Simulation summary

Compound  Symmetry  System  Theory  Remark  Result
low-density non-crystalline InGaZnO4 (mass density 5.24 g/cm³)  -  In atom (with a share of the trapped electrons; neighbours O at 2.16, 2.21, 2.29 and 2.62 Å; nearest metal Zn at 3.09 Å; 3.19 Å from the defect) at an O vacancy holding one H (charge -1; as H on metal; the missing O was bonded to 1 In, 1 Ga and 1 Zn; nearest metals Ga at 1.7 Å, Zn at 1.9 Å, Zn at 2.9 Å, In at 3.2 Å and In at 3.6 Å)  r²SCAN  such values missed their lab check, which had only other elements; a learned potential made the glass; it may ionize in a larger cell; metals trap two of the electrons, and in HSE06 such forms are almost never as stable as charge +1  ¹¹⁵In quadrupolar coupling constant C_Q -132 MHz; EFG asymmetry parameter η 0.62
clean Si(001) 2×1  -  reaction SiH4(g) → SiH3* + H* (dissociative adsorption) at facing atoms of two dimer rows (bare Si and bare Si), 2.36 nm² cell  r²SCAN+rVV10  not checked against measurements  adsorption energy prior to reaction, negative for binding -0.43 eV
4H-SiC  P6_3mc, hexagonal  copper replacing silicon (Cu(Si)), 4H polytype, charge +1, spin 1, on the hexagonal site of Si, about C1 symmetry  HSE  -  total spin population on the C atoms 1.47 electrons; total spin population on the Cu atoms 0.41 electrons; total spin population on the Si atoms 0.12 electrons
V_O + 2 N (replacing 2 O beside the vacancy) near the a-InGaZnO4/a-SiO2 interface (model no. 2)  -  6.6 Å into the amorphous InGaZnO4 from interface 1  HSE  one site in one model; a nearby site is lower; a lower state of another sort isn't counted; a lower structure may be missing; includes a wider rearrangement of the stack; an unsure charge correction; not checked against measurements  passivation reaction energy (exothermic negative), chemical potentials from N2 and O2 molecules, Fermi level at midgap of amorphous InGaZnO4 3.44 eV
C2H6 on the bare InP(110) surface  -  coverage 0.68 per nm², intact  r²SCAN+rVV10  -  d_min(H_ads···In_surf), nonbonded 2.61 Å; largest change in carbon-hydrogen bond length on adsorption 0.008 Å; largest Δr(C–C) upon adsorption -0.002 Å
amorphous silicon oxycarbide with 9% C and no H (modelled as Si42C10O64)  -  reaction Si-C + HF → Si-F + H-C of one molecule with one Si-C bond, at one 1.89 Å bond picked as typical, with the attacked Si bonded to 3 O and 1 C, and the leaving C to 4 Si at angles of 107°, 114° and 117° to the bond  r²SCAN on r²SCAN+rVV10 geometries  the same calculation in r2SCAN+rVV10 missed its lab check on reaction energies; the glass is a bond-switching model  net reaction energy E_rxn (reference: molecule in vacuum and empty glass matrix, negative values favorable) 0.43 eV
α-quartz SiO2  P3221  vacancy of Si, net spin 1 μB at charge -3 and 0 μB at charge -4, in a metastable form at charge -4  DD-r²SCAN  an unsure charge correction; such values missed their lab check  Franck–Condon relaxation energy in charge state -3 after a vertical transition from charge state -4 1.42 eV; Franck–Condon relaxation energy in charge state -4 after a vertical transition from charge state -3 2.11 eV
clean TiN(100)  -  reaction BuCCH → C6H9* + H* (by C-H scission, on the surface's metal atoms; BuCCH = 1-hexyne), 1.16 nm² cell, gas at 10 Pa  transition-state theory on rev-vdW-DF2//r²SCAN+rVV10  this method missed its lab check on sticking probabilities  Arrhenius activation energy for reaction from the adsorbed state (250 °C) 1.00 eV; common logarithm of the forward reaction rate coefficient (per second, from the adsorbed state) at 250 °C 4.4; common logarithm of the rate coefficient for the reverse process (per second) at 250 °C 7.9; log10 of the reaction probability at 250 °C -7.3
the gas-phase dissociative ionization e⁻ + SiHMe → SiH⁺ + CH3 + 2 e⁻  -  -  ωB97M-V//ωB97X-D3(BJ)  not checked against measurements  0 K thermochemical limit for the reaction 10.92 eV
pseudomorphic Ti on bare ZrN(100)  -  -  r²SCAN+rVV10  this method missed its lab check on wetting  incremental formation energy per atom of layer 1 vs. unstrained bulk metal (negative values indicate wetting) 0.27 eV; formation energy per atom of monolayer 2 relative to the unstrained bulk metal -0.26 eV; formation energy per atom of monolayer 3 relative to the unstrained bulk metal 0.10 eV; γ(1 ML/substrate) − γ(bare substrate), with μ_metal = E_bulk 0.42 J/m2; −E_ads per atom for the first monolayer, relative to free atoms (positive = bound) 4.60 eV
amorphous In-Zn oxide (In:Zn = 1:1)  -  In atom (bonded to 5 O; 3.02 Å from the defect) at an O vacancy holding one H (charge +1; as H on metal; the missing O was bonded to 1 In and 3 Zn; nearest metals Zn at 1.9 Å, Zn at 2.0 Å, Zn at 2.1 Å, Zn at 2.7 Å and In at 3.0 Å)  HSE06 on r²SCAN geometries  such values missed their lab check, which had only other elements; a learned potential made the glass; includes a lasting rearrangement of the glass  ¹¹⁵In quadrupolar coupling constant C_Q 164 MHz
Cu(111) (clean surface)  -  H2O adsorbed on a full inhibitor layer of 3-hexyne (bound by hexyne → C6H9* + ½ H2; 2.7 per nm²), 1.48 nm² cell, gas at 10 Pa  transition-state theory on optB88-vdW//r²SCAN+rVV10  r2SCAN+rVV10 missed its lab check on layers' densities and losses  lg θ_eq for molecular adsorption at 250 °C, with no reactions considered -7.3